Simulation summary

When rhombohedral VNb₃S₈ [R3̄m, #166] is calculated with r2SCAN+rVV10, the electron occupation of the 4d subshell per niobium atom is 3.9, the electron occupation of the 3d subshell per vanadium atom is 3.7, the occupied V 3d band center relative to the Fermi level is -2.22 eV, the electron occupation of the 3p subshell per sulfur atom is 4.4 and the occupied S 3p band center relative to the Fermi level is -3.46 eV. We ran r2SCAN on hexagonal Zn₃PtIr₂Y₃ [P6̄2m, #189] and found that its ΔE_f is -0.83 eV atom⁻¹. We ran r2SCAN on hexagonal SnHf₄C₂Sb [P6̄m2, #187] and found that its optical absorption per unit volume of a small spherical particle in water between 400 and 700 nm is 16 μm²/μm³ and its optical absorption per unit volume of a small spherical particle in water between 700 and 1350 nm is 5.8 μm²/μm³. We ran r2SCAN on orthorhombic In₄Pt₄La₃ [Immm, #71] and found that its N(E_F) including spin-orbit coupling is 0.49 per eV per atom. When cubic ZnCu₄Ca [F4̄3m, #216] is calculated with r2SCAN, the wavelength of the dip in R(λ) is 740 nm and the reflectance at the dip is 54 %. When monoclinic TiAl₂SrO₆ [C2/c, #15] is calculated with r2SCAN, the ΔE_f is -3.28 eV atom⁻¹. We ran r2SCAN on MoNiP2 [P63/mmc] and found that its Mo 4d projected DOS at the Fermi level (states/eV per Mo atom) is 0.38, its Ni 3d projected DOS at the Fermi level (states/eV per Ni atom) is 0.30 and its P 3p projected DOS at the Fermi level (states/eV per P atom) is 0.12. When hexagonal Ga₃Ir₂RhTi₃ [P6̄2m, #189] is calculated with r2SCAN, the solar energy absorption of an opaque layer is 45 %, the T_lum (film thickness 10 nm) is 14 %, the bandwidth of hyperbolic dispersion is 0.00 eV and the interband ε_2 averaged over 800–2500 nm is 20. We ran r2SCAN+rVV10 on Mn2TiSe6 [C2/m] and found that its stiffness coefficient c46 is 15.6 GPa. We ran r2SCAN on tetragonal Ir₄Ru₄Co [I4/mmm, #139] and found that its average cobalt spin moment with its induced spin polarisation included is 1.21 Bohr magnetons. We ran r2SCAN on monoclinic NdRbP₄O₁₂ [P2₁/c, #14] and found that its average net Bader charge per Rb atom is 0.91 e, its average net Bader charge per Nd atom is 2.41 e, its average net Bader charge per P atom is 3.87 e and its average net Bader charge per O atom is -1.57 e. We ran r2SCAN on orthorhombic GaNi₂Y₆ [Immm, #71] and found that its imaginary part of the interband dielectric function at 3 eV is 12 and its imaginary part of the interband dielectric function at 5 eV is 5.2. We ran r2SCAN on orthorhombic Rh₄Zr₃Ge₂Si₂ [Immm, #71] and found that its volume is 16.0 Å³ per atom. When monoclinic C₁₄H₁₄Cl₂N₂O₄Zn [C2/c, #15] is calculated with r2SCAN+rVV10, the main component V_zz of the EFG tensor at N is -5.04 ×10²¹ V/m², the η of the EFG at N is 0.51, the N quadrupolar coupling magnitude is 2.49 MHz, the frequency of the uppermost N NQR line is 2.19 MHz, the main component V_zz of the EFG tensor at Zn is -1.92 ×10²¹ V/m² and the η of the EFG at Zn is 0.37. We ran r2SCAN on rhombohedral MoSr₃O₆ [R3̄, #148] and found that its in-plane (ab) hole effective mass is 5.4 m_e and its hole eff. mass (c direction) is 7.4 m_e. We ran r2SCAN on TlAg6F12 [R-3] and found that its ΔE_hull is 18 meV per atom, its cohesion energy is 2.99 eV atom⁻¹, its mass density is 6.24 g cm⁻³ and its formation energy per atom including spin-orbit coupling is -1.410 eV atom⁻¹. We ran r2SCAN on trigonal Pd₆Y₂Ge [P3̄m1, #164] and found that its ħω_p (intraband, unscreened) is 4.27 eV, its minimum principal-axis bare plasma energy ħω_p,min is 2.98 eV, its lowest plasmon energy is 10.65 eV, its solar energy absorption of an opaque layer is 42 %, its T_lum (film thickness 10 nm) is 22 % and its bandwidth of hyperbolic dispersion is 0.00 eV. We ran r2SCAN on orthorhombic WBi₂YO₈ [Cmmm, #65] and found that its incompressibility is 143 GPa. When Ca3Ga4 [Immm] is calculated with r2SCAN, the reflectivity (450 nm) is 43 %, the reflectivity (550 nm) is 54 %, the reflectivity (633 nm) is 53 % and the reflectivity (650 nm) is 52 %. We ran r2SCAN on cubic InNbNi₂ [Fm3̄m, #225] and found that its theoretical energy band gap is 0.00 eV. We ran r2SCAN+rVV10 on RbCeTiS4 [P21/m] and found that its average electron effective mass is 28.00 m_e. When FeThI [P-3m1] is calculated with r2SCAN+rVV10, the N(E_F) including spin-orbit coupling is 0.45 per eV per atom. When NaTl-type InLi is calculated with r2SCAN, the DOS at E_F is 0.16 per eV per atom. When V2WO6 [P42/mnm] is calculated with r2SCAN+U, the electron effective mass m_n* (density of states) is 2.3 m_e, the conduction band effective density of states N_c at 300 K is 8.7e+19 cm⁻³, the energy separation to the next conduction band of the same spin is 0.04 eV, the valence-band hole effective mass is 5.2 m_e, the m*_DOS,h is 9.7 m_e and the valence band effective density of states N_v at 300 K is 7.5e+20 cm⁻³. When tetragonal Ga₂IrRh₄Cr [P4/mmm, #123] is calculated with r2SCAN, the DOS at E_F is 0.52 per eV per atom. When cubic NpCeBa₂O₆ [Fm3̄m, #225] is calculated with r2SCAN+U, the average net Bader charge per Ba atom is 1.60 e, the average net Bader charge per Ce atom is 2.34 e, the average net Bader charge per Np atom is 2.46 e and the average net Bader charge per O atom is -1.33 e. When tetragonal BiZn₂La₅ [I4/mcm, #140] is calculated with r2SCAN, the nearest-neighbour La–Zn distance is 3.14 angstrom and the nearest-neighbour La–Bi distance is 3.31 angstrom. We ran r2SCAN on Zr6TiNb [I4/mmm] and found that its stiffness coefficient c11 is 116 GPa, its stiffness coefficient c12 is 78.3 GPa, its stiffness coefficient c13 is 76.9 GPa, its stiffness coefficient c33 is 100 GPa, its stiffness coefficient c44 is 34.3 GPa and its stiffness coefficient c66 is 13.8 GPa. We ran r2SCAN+U on monoclinic NpCrHgO₆ [C2/c, #15] and found that its spin splitting between the valence band edges is 0.65 eV and its CBM offset between the two spin channels is 1.47 eV. When TlAgPdBr5 [C2/c] is calculated with r2SCAN+rVV10, the Tl 6s projected DOS at the Fermi level (states/eV per Tl atom) is 0.002, the Tl 6p projected DOS at the Fermi level (states/eV per Tl atom) is 0.002, the Ag 4d projected DOS at the Fermi level (states/eV per Ag atom) is 0.021, the Pd 4d projected DOS at the Fermi level (states/eV per Pd atom) is 0.18 and the Br 4p projected DOS at the Fermi level (states/eV per Br atom) is 0.060. When monoclinic Al₂Mo₃GeSi₃ [C2, #5] is calculated with r2SCAN, the nearest-neighbour Al–Si distance is 2.54 angstrom, the nearest-neighbour Mo–Ge distance is 2.56 angstrom and the nearest-neighbour Mo–Si distance is 2.57 angstrom. When CsHoCdTe3 [Cmcm] is calculated with r2SCAN+rVV10, the a-axis hole effective mass is 0.21 m_e, the hole eff. mass (c direction) is 1.0 m_e and the b-axis hole mass m_h,b is 2.3 m_e.